Calculated properties

Formula	Space group	System	experiment	Functional	Remark	Result
NdTe3	Cmcm	-	-	r2SCAN meta-GGA	-	B0 34 GPa
LaPdGa	Pnma	neutral Ga vacancy (V_Ga), Ga-rich chemical potentials	-	r2SCAN meta-GGA	-	E_form 1.7 eV
ZrOS	P213	-	-	r2SCAN+rVV10	-	formation energy -2.8 eV/atom
ZnIn2SnP4	I-42m	B on P's site	-	the study of a defect (r2SCAN, against HSE06's band edges)	-	ΔHf of the defect at EF = E_VBM + Eg/2 in its most favorable growth limit 3.13 eV
Cu9Au5	C2/m	-	-	r2SCAN meta-GGA	-	mean atomic volume 14 Å³/atom
Cd4MnTe4Se	I-4	-	-	r2SCAN+rVV10	-	B0 45 GPa
CrGa2	I4/mmm	(001) surface	-	r2SCAN meta-GGA	-	workfunction 4.2 eV
CaAl4O7	C2/c	-	linear thermal expansion coefficient = 5 10⁻⁶/K (273 to 1123 K)	fully quasi-harmonic phonons in HSE06 (with r2SCAN's k-mesh correction)	-	directionally averaged coefficient of linear thermal expansion at room temperature from HSE06 within the full quasiharmonic approximation 2.8 ppm/°C
Hg2SeS	P-4m2	(110) face	-	r2SCAN meta-GGA	on (110), next to Hg and S	r2SCAN activation energy for H2 dissociation from the gas phase 1.239 eV; H2 dissociated-state energy with the fragments next to each other (r2SCAN meta-GGA) 0.46 eV; H2 dissociation TS energy (r2SCAN) 1.24 eV
Ti2TaC3	Immm	-	-	r2SCAN, at 300 K with vibrations	-	V(300 K) from r2SCAN with phonon contributions 10.58 Å³/atom
Cd2TeO5	C2/c	-	-	HSE06 hybrid DFT	-	theoretical E_gap 2.2 eV
NaNd(SO4)2	P-1	-	-	r2SCAN meta-GGA	-	B0 66 GPa
YZr3N	Pm-3m	-	-	r2SCAN meta-GGA	-	theoretical E_gap 0.0 eV
BaSnGe3O9	P-6c2	-	-	HSE06 hybrid DFT	-	HSE06 bulk modulus 101 GPa; G_HSE06 44 GPa; elastic modulus E at the HSE06 level 114 GPa
MnPtAsO6	P-31c	-	-	HSE06 hybrid DFT	-	theoretical E_gap 1.6 eV
Sr2Ge	Pnma	-	-	HSE06+D3	-	theoretical E_gap 0.7 eV
Ca3Pd3Hg	Cmcm	(021) face	-	r2SCAN meta-GGA	-	r²SCAN adsorption energy of H -0.53 eV; r²SCAN adsorption energy of O -1.11 eV; r2SCAN adsorption energy of H relative to that of O 0.58 eV
SrNdCuS3	Pnma	-	-	r2SCAN meta-GGA	-	crystallographic density Dx 4.96 g/cm^3; signed distance to the hull of all other phases (positive above) -21 meV atom⁻¹
LiBa3Ru2O9	Cmcm	(001) face	-	r2SCAN meta-GGA	-	r²SCAN adsorption energy of H -1.605 eV; r2SCAN-calculated adsorption energy E_ads for CO -0.22 eV; ΔE(H*) − ΔE(CO*) computed with r2SCAN -1.38 eV
KNa2BN2	I4/mmm	-	-	r2SCAN+rVV10	-	formation energy -0.7 eV/atom
ZrGa	I41/amd	(001) face	-	the study of adsorption in the RPA (on RPBE's orbitals and structures)	-	RPA site-preference energy of CO (top minus best other site) 0.61 eV
Nd3FeO6	Cmc21	-	-	r2SCAN, with HSE06's ε∞	-	top of the phonon spectrum at Γ with the LO–TO correction applied 656 cm-1
Ta4Nb2W3	P-3m1	(01-12) face	-	r2SCAN meta-GGA	-	surface energy γ 3.0 J/m^2
YPd6Cd5	P2/m	(001) face	-	r2SCAN meta-GGA	on (001), S next to Cd and Pd, H to Pd	H2S dissociation barrier relative to the adsorbed molecule at the r2SCAN level 0.31 eV; H2S dissociation TS energy (r2SCAN) -0.041 eV